First-principles data

Within DFT (PBEsol), Ag boundary self-diffusion along the Σ5 (210)[001] symmetrical tilt GB in fcc Ag (remark: the same calculation in r2SCAN missed its lab check) is found to have a migration barrier of the Ag vacancy (along [001]) of 0.42 eV and a migration barrier of the Ag self-interstitial (along [001]) of 0.30 eV.